DFT results

1. gaseous CuCl(C2H4)⁻, doublet, anion of: chloro(ethylene)copper: ωB97X-D3(BJ) Hirshfeld charge on the Cu atom 0.15 e, Hirshfeld charge on the Cl atom -0.57 e, Hirshfeld charge on the ethylene ligand -0.58 e, Hirshfeld spin population on the Cu atom 0.16, Hirshfeld spin population on the Cl atom 0.01, Hirshfeld spin population on the ethylene ligand 0.83
2. gas-phase dissociative ionization e⁻ + TeCl(OEt) → Te(OEt) + Cl⁺ + 2 e⁻: PBE0-D3(BJ)//ωB97X-D3(BJ) (remark: not checked against measurements) thermochemical threshold energy at 0 K 15.74 eV